Calculated properties

At the DFT (r2SCAN) level, cubic Mo (space group Im-3m) (in shear on (123) along [11-1], other stresses relaxed) shows an interatomic distance of the Mo-Mo neighbours stretched most by the load at 0% strain in shear of 2.729 Å, an interatomic distance of the Mo-Mo neighbours stretched most by the load at 1.4% strain in shear of 2.746 Å, an interatomic distance of the Mo-Mo neighbours stretched most by the load at 3.5% strain in shear of 2.772 Å, an interatomic distance of the Mo-Mo neighbours stretched most by the load at 7% strain in shear of 2.822 Å, an interatomic distance of the Mo-Mo neighbours stretched most by the load at 10.5% strain in shear of 2.878 Å and an interatomic distance of the Mo-Mo neighbours stretched most by the load at 14% strain in shear of 2.935 Å.